First-principles data

one-shot HSE06 on r2SCAN+rVV10 orbitals and geometries run on a free-standing (110) film of 8 cation layers cut from polar orthorhombic (Pca21) Hf0.5Zr0.5O2, polar axis c, Hf and Zr in alternate planes, with 3 HCl taken up on each face per 37 Å² cell (remark: not checked against measurements; sensitive to the arrangement of H; the k-mesh can miss a band edge) finished: average ionization potential of the two surfaces = 8.84 eV, E_vac − E_CBM averaged over both faces = 3.62 eV, calculated energy gap (counting any surface states) = 5.2 eV
one-shot HSE06 on r2SCAN+rVV10 orbitals and geometries run on a free-standing (110) film of 6 cation layers cut from tetragonal (P42/nmc) HfO2, indexed on a 3.6 × 3.6 × 5.2 Å cell, at +1.5% biaxial strain, bare, held to its symmetry (remark: this method missed its lab check; keeps its phase only while its symmetry is held; the k-mesh can miss a band edge) finished: ionisation energy I from bulk Ev (mean of top and bottom faces) = 8.85 eV